First-principles data

IrSnSe (P2_1/c, #14)
functional: r2SCANh
volume: 20.1 Å³/atom